ZnTiN2 [I-42d] / r²SCAN / mean longitudinal optical phonon energy 87 meV
MgAl2Te4 [I-42m], T = 600 K / r²SCAN+rVV10 / percentage ratio of third-order to harmonic forces under classical thermal sampling 27 / % of heat-carrying phonon scattering from 4ph processes 18 / 100 × κ_C/(κ_P + κ_C) 3
hexagonal antiperovskite Ba3BiN / r²SCAN+rVV10 / single-axis rms displacement u_rms (Ba, 298 K) 0.132 angstrom / single-axis rms displacement u_rms (Bi, 298 K) 0.123 angstrom / single-axis rms displacement u_rms (N, 298 K) 0.117 angstrom
2-MnP4 / r²SCAN / rms displacement of Mn along the a axis at 298 K 0.050 angstrom / root-mean-square displacement of manganese atoms along b at 298 K 0.049 angstrom / Mn c-axis RMS displacement at 298 K 0.049 angstrom / rms displacement of P along the a axis at 298 K 0.058 angstrom / root-mean-square displacement of phosphorus atoms along b at 298 K 0.060 angstrom / P c-axis RMS displacement at 298 K 0.059 angstrom
GePO3F [P21/c], T = 300 K / r²SCAN+rVV10 / 50% thermal conductivity accumulation frequency at 100 nm grain size 59 cm-1 / 90% thermal conductivity accumulation frequency at 100 nm grain size 274 cm-1
Mg4In2N [I41/amd] / r²SCAN / phonon energy ħω below which 50% of the resistivity ρ(77 K) arises 12 meV
MgPtO3 [R3c], T = 300 K / r²SCAN / median mean free path of heat-carrying phonons 130 nm / median group velocity v_g of the heat carriers 3.3 km/s / thermal-conductivity-weighted median phonon lifetime 39 ps
YTeO3(NO3) [Cmce], electrons / HSE06 + spin-orbit coupling (remark: The electrons are so heavy that they may hop rather than move in bands, which the calculation assumes) / peak τ-scaled power factor σS²/τ at 300 K 5.6 ×10¹⁰ W/(m K² s) / peak τ-scaled power factor σS²/τ at 600 K 5.8 ×10¹⁰ W/(m K² s) / peak τ-scaled power factor σS²/τ at 900 K 5.6 ×10¹⁰ W/(m K² s)